crystal & case & functional & remark & (0/−2) defect level below the bottom of the conduction band [eV] \\
\hline
interstitial oxygen in amorphous indium gallium oxide (In:Ga = 2:1) & at a site where it rests at charge 0 as a peroxide ion, with O bonded to Ga at 2.03 Å, In at 2.17 Å, In at 2.58 Å, and O bonded to Ga at 2.13 Å, In at 2.23 Å & r2SCAN & a learned potential made the glass; not checked against measurements, and a related check on crystals missed; the RPA puts such levels lower in energy; one site in one model & 0.37 \\